Calculated properties

crystal, system, functional, remark, result
CaMgSi₂O₆ in the amorphous state, "reaction Si-O + NH3 → Si-NH2 + H-O of one molecule with one Si-O bond, at one 1.6 Å bond picked as typical, with the attacked Si bonded to 4 O, and the leaving O to 1 Si, 1 Mg and 1 Ca at angles of 118° and 144° to the bond", rev-vdW-DF2 on r2SCAN+rVV10 geometries, "barely checked against measurements; a learned potential made the glass; other bonds change too; probably about 0.2 eV too low, to judge by coupled cluster on molecules; the search is unsure in glasses with a metal; includes the molecule's move from another atom, where it may react more easily; leaves out any barrier to the bond's final parting", energy barrier relative to the most stable pre-reaction complex at the bond 1.47 eV
Rh(acac)(cod) adsorbed on Rh(111) precovered with 5.1 O per nm², "1.57 nm² cell, acac: acetylacetonate, cod: 1,5-cyclooctadiene", rev-vdW-DF2, this method missed its lab check on clean surfaces, adsorption energy ΔE_ads (exothermic negative) -1.88 eV; ΔΔE_ads vs. clean surface (positive = weaker binding) 0.81 eV
V_O in a-In-W-O (In:W = 5:1), mean over sites, HSE06, "a learned potential made the glass; probably too shallow; leaves out levels buried in the valence band, so may be too shallow", "filled Kohn-Sham defect level relative to the conduction band minimum, charge 0 -1.57 eV"
amorphous HfO₂/monolayer WS₂ stack, O atom (bonded to 3 Hf at 2.07 to 2.23 Å; 0.0 Å from the defect's centre; 1.6 Å into the amorphous HfO2 from the interface) at an O dangling bond (backed by three Hf) (charge -1; 1.6 Å into the amorphous HfO2 from the interface) in a stack, r2SCAN ΔSCF on HSE06+D3(BJ) geometries, atoms' shifts narrowly missed their lab check; one small model of the interface, EB − ⟨EB⟩ for O 1s (average taken inside the amorphous HfO₂ without the defect) -1.22 eV